r²SCAN gives Ag1 Lu1 Se2 (P4̄2₁m) a cell volume per atom of 23.5 Å³ per atom.
r²SCAN predicts that Li6HfTi2N6 (P-3) has a cell volume per atom of 9.3 Å³ per atom.